Calculated properties

formula & symmetry & system & method & remark & result \\
\hline
La2AgSi3 & Fmmm & neutral Si vacancy (site 1 of 2), 24-atom cell & LDA & - & electronic DOS in a window of about ±0.4 eV centered on the Fermi energy 0.528 states/eV per atom \\
La$_{5}$As$_{4}$S & Fmmm & Al$_{\mathrm{As}}$ defect (site 1 of 2), 1 of 12 replaced & GGA-PBEsol & - & electronic DOS in a window of about ±0.4 eV centered on the Fermi energy 0.318 states/eV per atom \\
YCu6O8 & Fm-3m & - & HSE & - & electronic DOS in a window of about ±0.4 eV centered on the Fermi energy 0.330 states/eV per atom \\
GaIn$_{4}$As$_{3}$N$_{2}$ & C2/m & - & r²SCAN & - & electronic DOS in a window of about ±0.4 eV centered on the Fermi energy 0.313 states/eV per atom \\
trigonal NbWTe₄ & P3̄m1 & - & LDA & doubtful: a reported test of magnetic order or of stability may not show what is said of it & electronic DOS in a window of about ±0.4 eV centered on the Fermi energy 0.493 states/eV per atom \\
Cu$_{3}$Sr$_{2}$O$_{5}$ & Cmmm & C$_{\mathrm{O}}$ defect (site 1 of 3), 5% C substitution & HSE & doubtful: this method may have relaxed the cell to another structure than the given one & electronic DOS in a window of about ±0.4 eV centered on the Fermi energy 0.155 states/eV per atom \\
LaAu4Ag2 & I4/mmm & Pb substituting for Ag, 12.5% Pb & r²SCAN & - & electronic DOS in a window of about ±0.4 eV centered on the Fermi energy 0.409 states/eV per atom \\
VMo8 & I4/mmm & neutral V-on-Mo antisite (next to 8 Mo), 27-atom cell & r²SCAN & - & electronic DOS in a window of about ±0.4 eV centered on the Fermi energy 0.568 states/eV per atom \\
PtCoFe$_{3}$Mn$_{3}$ & Pmm2 & - & r²SCAN & - & electronic DOS in a window of about ±0.4 eV centered on the Fermi energy 0.855 states/eV per atom; degree of spin polarisation around E$_{F}$ -12.61 %; maximum spin magnetic moment on a single atom 3.279 μB \\
InPd$_{3}$Sr$_{2}$Ge$_{4}$ & P$\bar{4}$m2 & Vac$_{\mathrm{Sr}}^{0}$ defect, calculated in a cell of 30 atoms & HSE & - & electronic DOS in a window of about ±0.4 eV centered on the Fermi energy 0.380 states/eV per atom \\
NiBa$_{4}$ & Fdd2 & H$_{\mathrm{i}}^{0}$ defect, calculated in a cell of 30 atoms & r2SCAN+rVV10 & - & electronic DOS in a window of about ±0.4 eV centered on the Fermi energy 0.893 states/eV per atom \\
NiB (nickel monoboride) & Cmcm & O$_{\mathrm{B}}$ defect, 25% O substitution & rMS-RPBEl & - & electronic DOS in a window of about ±0.4 eV centered on the Fermi energy 0.483 states/eV per atom \\
AgMo$_{3}$ & Cmmm & - & GGA-PBEsol & - & electronic DOS in a window of about ±0.4 eV centered on the Fermi energy 0.677 states/eV per atom \\
MgZr2N3 & Pnma & - & HSEsol & - & electronic DOS in a window of about ±0.4 eV centered on the Fermi energy 0.145 states/eV per atom \\
Co$_{4}$UB & P6/mmm & S$_{\mathrm{B}}$ defect, 25% S substitution & OFR2 & doubtful & electronic DOS in a window of about ±0.4 eV centered on the Fermi energy 1.089 states/eV per atom; degree of spin polarisation around E$_{F}$ -39.04 %; total spin magnetic moment of the cell 2.323 μB; maximum spin magnetic moment on a single atom 1.773 μB \\
Sn$_{4}$Ti$_{7}$ & C2/m & Ga$_{\mathrm{Sn}}$ defect (10-fold site), 1 of 12 replaced & HSE & - & electronic DOS in a window of about ±0.4 eV centered on the Fermi energy 0.593 states/eV per atom \\